Computed values

Compound  Symmetry  System  Method  Ionization energy [eV]
InAsO4  I41/amd  (110) surface, 9.7 Å film  DFT (LDA)  8.15
ordered PtS$_{1.5}$Se$_{0.5}$  C2/m  2D slab, 1-layer  HSEsol  6.65